Formula	Case	Method	Remark	ΔEB(Ga 1s, initial state) with respect to the pristine-film Ga average [eV]	Ga 1s binding energy shift in the initial-state approximation, relative to the same atom without the defect [eV]
amorphous InGaZnO4	Ga atom (bonded to 4 O; 3.61 Å from the defect) at an O vacancy (charge 0; the missing O was bonded to 3 In and 1 Ga; nearest metals Ga at 1.8 Å, In at 2.0 Å, In at 2.3 Å, In at 2.6 Å and Ga at 3.6 Å)	r²SCAN	not checked against measurements; a learned potential made the glass; it may ionize in a larger cell; with the core hole its sign may differ	-0.13	-0.04